Computed values

Crystal; Symmetry; Theory; Result
LuInGa2O6; #2; DD-r2SCANH with spin-orbit coupling; theoretical band gap 5.32 eV
TlBa2TeO6; #225; DFT-r2SCAN; average volume per atom 15.7 Å3/atom